A Hf atom (bonded to 4 N, and to O and N of the surface) of intact adsorbed Hf(NMe2)4 on HfO2(001) (monoclinic, aminated, 3.8 bridging NH2 + 3.8 bridging OH per nm²) (surface coverage 0.95 nm⁻²) was studied in r²SCAN ΔSCF on r²SCAN+rVV10 geometries (remark: its lab check passed, but had no case like this; the surface is metastable, as it has a lower form; its calibration, in a metal, may not carry over; at best metastable, as a reacted form is lower; less sure for a transition metal in a compound), where its Hf 4f7/2 binding energy (referenced to the vacuum level of the adsorbate-free surface, calibrated to one measured line) equals 19.90 eV.